Simulation summary

DFT-LDA run on NaAs (space group P212121), at 2 GPa (remark: doubtful: the cell may not be fully relaxed) finished: theoretical band gap = 0.53 eV